Rb4KF5 (I4/mmm), (100) surface, 7.9 Å film by GAM (remark: doubtful: it includes the strain energy of another functional's geometry) -> E_surf 0.36 J m⁻²